Computed values

r2SCAN ΔSCF on r2SCAN+rVV10 geometries predicts that a Co atom (bonded to N and 3 C) of intact adsorbed Co(CO)3(NO) on pristine Ir(111) (adsorbate coverage of 0.98 per nm²) (remark: not checked against measurements; at best metastable, as a reacted form is lower; less sure for a transition metal in a compound) has a core-level Co 2p3/2 binding-energy shift (relative to Co bonded to N and 3 C in gaseous Co(CO)3(NO), after adding the adsorbate-free surface's work function) of -3.13 eV, an initial-state part of the Co 2p3/2 shift (relative to Co bonded to N and 3 C in gaseous Co(CO)3(NO), after adding the adsorbate-free surface's work function) of -0.48 eV and a final-state (screening) part of the Co 2p3/2 shift (relative to Co bonded to N and 3 C in gaseous Co(CO)3(NO), after adding the adsorbate-free surface's work function) of -2.65 eV.
DFT (PBEsol) predicts that a single Nb atom adsorbed on Pt(111) (remark: the same calculation in r2SCAN+rVV10 missed its lab check on metal adatoms) has an adsorption energy from the free atom (negative if bound) of -7.635 eV.
RPBE//r2SCAN+rVV10 predicts that the reaction La* + 3 F* + 3 iPrOH(g) → La vacancy + La(OiPr)3(g) + 3 HF(g) at a top La atom (originally bonded to 9 F) on LaF3 surface with (0001) orientation (in-plane supercell area: 1.33 nm2) (remark: r2SCAN+rVV10 missed its lab check on which materials etch) has an overall reaction energy per atom removed of 5.18 eV.
ωB97X-D3(BJ) gives the product complex of the gas-phase silylation Sn(N(CH3)2)4 + SiH4 → Sn(N(CH3)2)3(SiH3) + HN(CH3)2 (singlet) a H-N distance (bond that the reaction forms) of 1.02 Å and a H-N Mayer bond order (bond that the reaction forms) of 0.94.
optB88-vdW//rev-vdW-DF2 predicts that Si2Cl6 adsorbed on Si-terminated TaSi2(10-12) precovered with 5.2 I per nm² (periodic surface cell of 1.53 square nanometres) (remark: the same calculation in rev-vdW-DF2 missed its lab check on clean surfaces) has an adsorption energy (negative if bound) of -0.77 eV and a change in adsorption energy from the clean surface (positive if weaker) of -0.10 eV.
HSE06 on r2SCAN geometries gives an O atom (bonded to 4 In; 3.30 Å from the defect) at interstitial H (charge -1; as H on metal; nearest metals In at 1.9 Å, In at 1.9 Å, Ga at 2.6 Å, In at 3.2 Å and Ga at 3.3 Å) in indium gallium oxide (amorphous, 2 In per 1 Ga) (remark: such values missed their lab check; a learned potential made the glass; usually not the lowest form at this charge; includes a lasting rearrangement of the glass; the sign means little, as η is near 1) a quadrupole coupling C_Q of ¹⁷O of -2.45 MHz.
r2SCAN on HSE06 geometries predicts that a defect pair of Sn incorporated on the Si sublattice and Zr incorporated on the Si sublattice in alpha-quartz silica (space group P3_221) (charge +1, spin 1/2, about C1 symmetry, nucleus: Si with 4 O at 1.59 to 1.63 Å, 3.71 Å from the atom with the most spin) has a net spin on the atom (in its Voronoi cell) of 0.000 electrons.
ωB97M-V/SMD//B3LYP-D4 gives Si-N bond breaking by H2O (NH3-assisted, aqueous, Si3N4 cluster model Si(NHSiH3)2(NH2)-NHSiH3) (associative attack at 1 molar etchant, with 3 more water molecules included explicitly) (remark: this method missed its lab check) a Gibbs energy of the third intermediate relative to the separated reactants (adduct, 25 °C) of 60.5 kJ/mol, a Gibbs energy of the fourth intermediate relative to the separated reactants (adduct, 25 °C) of 45.3 kJ/mol, a Gibbs energy of the fifth transition state relative to the separated reactants (Si-N breaks, 25 °C) of 46.6 kJ/mol and a Gibbs energy of the product complex relative to the separated reactants (25 °C) of -18.5 kJ/mol.
r2SCAN+rVV10 gives the etch step (*Ge)2(*GeBr)GeBr + HF(g) → (*Ge)2GeBrF + *GeHBr (HF breaking the Ge-Ge dimer bond) on Ge(100)-(2×1), with one Br on each dimer atom (1.28 nm² cell) (remark: not checked against measurements) an adsorption energy before reaction (negative if bound) of -0.31 eV, a reaction energy (from the separated reactants to the product) of 0.48 eV and a reaction energy (from the separated reactants to the product, at the best site found) of 0.41 eV.
hybrid DFT (HSE06) gives O_i near the a-Al2O3/bixbyite In2O3(001) interface (2.7 Å into the amorphous Al2O3 from interface 2, bonded to 1 Al + 1 In + 1 O at charge +2, bonded to 3 Al at charge -2) (remark: one site in one model; a metastable level; its depth differs with its charge; this method missed its lab check; includes rebonding) a vertical level above valence band of bixbyite In2O3 (charge +1 to 0) of 3.36 eV, a relaxation energy after the vertical transition (charge +1 to 0) of 2.36 eV and a mass-weighted displacement ΔQ between the charge states (+1/0) of 14.6 amu^½ Å.
LAK on r2SCAN geometries gives an O atom (bonded to 1 In, 1 Ga and 1 Zn; to 2 In, 1 Ga and 1 Zn without the defect; 2.95 Å from the defect) at an O vacancy (charge +2; the missing O was bonded to 1 In, 1 Ga and 2 Zn; nearest metals Zn at 1.9 Å, Ga at 2.2 Å, In at 2.6 Å, Zn at 2.7 Å and Zn at 3.0 Å) in amorphous InGaZnO4 of low density (4.75 g/cm³) (remark: such values missed their lab check; a learned potential made the glass; includes a lasting rearrangement of the glass) a quadrupole coupling C_Q of ¹⁷O of 3.84 MHz.
LAK on r2SCAN geometries predicts that an H atom (neighbours Ga at 1.58 Å (which has 2 O); nearest O at 2.26 and 2.66 Å) at an O vacancy with one H 2.1 Å away (charge 0; as H on metal; the missing O was bonded to 2 Ga; the metals nearest to the vacant site are Ga at 1.2 Å, Ga at 2.2 Å, Ga at 3.2 Å, Ga at 3.5 Å and Ga at 3.5 Å) in amorphous Ga2O3 (remark: a learned potential made the glass; this form is never the stable one in HSE06) has a net s spin on the atom (in its PAW sphere) of 0.075 electrons.
rev-vdW-DF2 predicts that SiH2CH3 on the Ni-terminated (100) surface of δ-Ni2Si (axes b < a < c) bearing 13.4 Si atoms per nm² (periodic surface cell of 1.05 square nanometres) (remark: the surface itself rearranges) has a net Bader charge on the adsorbate of 0.15 e, a work function change on adsorption of -0.34 eV and a highest harmonic wavenumber of the adsorbate of 3016 cm-1.
harmonic transition-state theory on optB88-vdW//rev-vdW-DF2 gives the SiH2CH3–H bond-breaking step SiH3CH3* → SiH2CH3* + H* on Si-terminated NiSi2(111) with 5.2 CH2CHCH2 nm⁻² preadsorbed (periodic surface cell of 1.15 square nanometres) (remark: the same calculation in rev-vdW-DF2 missed its lab check on clean surfaces' barriers; the surface itself rearranges; the layer has a lower arrangement that the search missed; the search may have missed a lower arrangement of the layer) a log10 of the forward rate constant in s⁻¹ (200 °C) of -5.8, a log10 of the forward rate constant in s⁻¹ (300 °C) of -3.0, a log10 of the forward rate constant in s⁻¹ (400 °C) of -0.9 and a log10 of the backward rate constant in s⁻¹ (300 °C, per site at unit coverages) of -2.8.
DFT (r2SCAN) gives an O atom (bonded to 1 In, 1 Ga and 2 Zn; 2.76 Å from the defect) at an O vacancy holding one H (charge +1; as H on metal; the missing O was bonded to 2 In, 1 Ga and 1 Zn; nearest metals Ga at 1.7 Å, In at 2.2 Å, In at 2.5 Å, Zn at 2.5 Å and Ga at 3.2 Å) in amorphous phase of In-Ga-Zn-O with 2:1:3 cation stoichiometry (remark: not checked against measurements; a learned potential made the glass; without the cell's charged background, about 0.2 eV higher per unit of positive charge; with the core hole its sign may differ) an initial-state O 1s binding-energy shift (relative to its element's mean in the defect-free film) of 0.28 eV and an initial-state O 1s binding-energy shift (relative to the same atom without the defect) of 0.04 eV.
ωB97M-V/C-PCM//B3LYP-D4 gives the oxidation of the Ga–P bond in Ga(OH)2(H2O)-PH2 (a cluster model of GaP) by aqueous H2O2 in the presence of H3O⁺ (stepwise oxidation mechanism, with 3 additional explicit waters, etchant as a preformed complex at 1 M) (remark: this method missed its lab check; the change with temperature is unreliable; probably too high, as this functional overestimates saddles with a long O-O bond; the metal has fewer neighbors than in many solids, so may react far more easily than its film; the metal may hold too few waters; ωB97M-V's barriers on metals are below measured ones) a log10 of the Eyring rate per bond in s⁻¹ (80 °C, 1 mol/L of preassociated etchant) of -1.7.